Calculations on In2O3 in C2/m with DFT-PBEsol yield a m$_{e}$* of 0.12 m₀. In experiments on In2O3 (cubic, Ia-3), the electron mass is 0.3 m_e.
Calculations on C$_{2}$H$_{7}$N$_{3}$S$_{2}$ in #2 with r2SCAN+rVV10 yield a m$_{e}$* of 1.58 m₀.